Calculated properties

| compound | space group | case | theory | remark | result |
|---|---|---|---|---|---|
| Pb₄GeSe₅ (100) surface | I4, no. 79 | 9.5 Å thick film | LDA | - | electron affinity 3.87 eV |
| AsP₃ | - | Se_As defect in a sheet, on 1 of 12 sublattice sites | r²SCAN+rVV10 | doubtful | electron affinity 4.51 eV |
| orthorhombic palladium monosilicide (110) surface | - | 8.7 Å thick film | r2SCAN | - | work function 4.63 eV |
| scandium(III) telluride (0001) surface | R-3c, no. 167 | 9.9 Å thick film | PET-OMat-S+D3(BJ) (machine-learned potential) | - | surface energy 0.17 J/m² |
| VTeSe₄ | C2/m, no. 12 | 2D form, 1 layer thick | LDA | doubtful: it includes the strain energy of another functional's geometry | energy of formation -0.18 eV per atom |
| SrCuGe | P4/nmm, no. 129 | neutral Sr_Cu defect, supercell size: 24 atoms | r²SCAN+SOC | - | density of states within about 0.4 eV of the Fermi level 0.538 states/eV per atom |
| CaCoF₄ (101) surface | I4₁/a, no. 88 | 9.4 Å thick film | r²SCAN+rVV10 | - | surface energy 0.82 J/m² |
| Mg₃Zn₄Se₇ | R3m, no. 160 | Bi_Se defect (site 7 of 7), on 1 of 21 sublattice sites | LDA | doubtful: the moment doesn't fit the electron count, so bands are partly filled on this k-mesh | net spin moment of the cell 0.779 μB; largest spin moment on one atom 0.245 μB |
| Ca₂Mg₂Cu (11-20) surface | R-3m, no. 166 | 5.2 Å thick film | SevenNet-0 (machine-learned potential) | - | surface energy 0.41 J/m² |
| Nb₂VMo₅ | I4/mmm, no. 139 | - | PBEsol | - | density of states within about 0.4 eV of the Fermi level 0.607 states/eV per atom; shear modulus (Hill average) 99.09 GPa; Young's modulus (Hill average) 261.8 GPa; elastic constant C11 433.5 GPa; elastic constant C12 149.6 GPa; elastic constant C13 149.2 GPa |
| HfNb₂VN₄ | P3m1, no. 156 | - | PET-OMat-S (machine-learned potential) | - | volume 10.5 Å³ per atom |
| BaNiGe₂ (11-20) surface | R-3m, no. 166 | 14.2 Å thick film | PBEsol | - | surface energy 0.84 J/m² |
| Co2PtNi2 | C2/m | (001) surface, 4.0 Å film | PBEsol | - | net moment 1.19 μB per atom |
| Zr6RuBi2 | P31m | Ta substituting for Zr (13-fold site), 1 in 18 | rev-vdW-DF2 | - | density of states within about 0.4 eV of the Fermi level 0.918 states/eV per atom |
| NaRhF₆ (001) surface | Fm-3m, no. 225 | 12.5 Å thick film | r²SCAN+rVV10 | doubtful: the run may have ended in a false, metastable or unconverged electronic or spin state | density of states within about 0.2 eV of the Fermi level 0.439 states/eV per atom; spin polarisation near the Fermi level -100 % |
| CoV | Pm-3m, no. 221 | - | N12 | - | net moment 0.89 μB per atom |